Computed values

According to DFT-HSE06, Co3Pt2Fe3 (R-3m) has a density of states within about 0.2 eV of the Fermi level of 0.358 states/eV per atom, a spin polarisation near the Fermi level of -38.45 % and a largest spin moment on one atom of 3.453 μB.
According to rMGGAC, BaWAs3 (C2/m) has a density of states within about 0.2 eV of the Fermi level of 0.329 states/eV per atom.
According to DFT-HSE06, Ti5Ru3Ga2 (P3m1) has a density of states within about 0.2 eV of the Fermi level of 0.606 states/eV per atom.
According to DFT-PBEsol, TiHfN2 (R-3m) (at 2 GPa) has a density of states within about 0.2 eV of the Fermi level of 0.384 states/eV per atom and a mean Fermi velocity of 6.718 10⁵ m/s.
According to DFT-PBEsol, Sr2Ru4CuSb3 (P-4m2) has a density of states within about 0.2 eV of the Fermi level of 0.727 states/eV per atom.
At the DFT-HSE06 level, HfZrNbSb (I4/mmm) (lattice fixed to that of ZrTiNbSb) shows a density of states within about 0.2 eV of the Fermi level of 0.401 states/eV per atom.
According to DFT-PBEsol, Sc3C2 (P-3m1) has a density of states within about 0.2 eV of the Fermi level of 0.488 states/eV per atom, a shear modulus (Hill average) of 37.65 GPa, a Young's modulus (Hill average) of 96.15 GPa, an elastic constant C11 of 214.2 GPa, an elastic constant C12 of 60.99 GPa and an elastic constant C13 of 21.47 GPa.
At the DFT-HSE06 level, LaAu6Si2 (P4/mmm) (under biaxial strain of +1.6% in the (001) plane, other dimensions fixed) shows a density of states within about 0.2 eV of the Fermi level of 0.336 states/eV per atom, an energy relative to the unstrained cell of 6.714 meV/atom and a mean in-plane stress, positive in tension of 3.414 GPa.
At the DFT-PBEsol level, GdCoAl5 (P4/mmm) shows a density of states within about 0.2 eV of the Fermi level of 0.305 states/eV per atom, a spin polarisation near the Fermi level of -11.25 %, a shear modulus (Hill average) of 74.49 GPa, a Young's modulus (Hill average) of 178.3 GPa, an elastic constant C11 of 205.0 GPa and an elastic constant C12 of 43.11 GPa.
According to DFT-PBEsol, MgLa2 (I4/mmm) (pressurized to 6 GPa) has a density of states within about 0.2 eV of the Fermi level of 0.934 states/eV per atom and a mean Fermi velocity of 4.256 10⁵ m/s.
At the vdW-DF2 level, Cs3Rb3Bi2 (P3m1) (+0.8% equibiaxial strain in (0001)) shows a density of states within about 0.2 eV of the Fermi level of 0.752 states/eV per atom.
At the DFT-r2SCAN level, MoCo2Ti (I4/mmm) (pressurized to 5 GPa) shows a density of states within about 0.2 eV of the Fermi level of 1.065 states/eV per atom and a mean Fermi velocity of 3.450 10⁵ m/s.
At the optB88-vdW level, Y5Cu4Ga (P4/mmm) shows a density of states within about 0.2 eV of the Fermi level of 0.629 states/eV per atom.
According to DFT (LDA), TiMn2Fe5 (I4/mmm) (at 2.5 GPa) has a density of states within about 0.2 eV of the Fermi level of 1.241 states/eV per atom, a spin polarisation near the Fermi level of -21.86 % and a largest spin moment on one atom of 0.778 μB.
At the r²SCAN+rVV10 level, Ca4Ni4Cd (C2/m) shows a density of states within about 0.2 eV of the Fermi level of 0.499 states/eV per atom.
At the rev-vdW-DF2 level, VSn2S2Se4 (C2/m) (lattice fixed to that of TaSn2S2Se4) shows a density of states within about 0.2 eV of the Fermi level of 0.500 states/eV per atom, a spin polarisation near the Fermi level of 49.04 % and a largest spin moment on one atom of 0.827 μB.